DFT results

Within hybrid DFT (HSE06), N on O's site in amorphous InGaZnO4 of low density (5.53 g/cm³) (at an O site originally bonded to Zn at 1.82 Å, Ga at 1.90 Å, In at 2.21 Å, In at 2.49 Å) (remark: a learned potential made the glass; not checked against measurements, and a related check on crystals missed; the RPA puts such levels lower in energy; one site in one model) is found to have a transition level below conduction band (+1/-1) of 1.49 eV.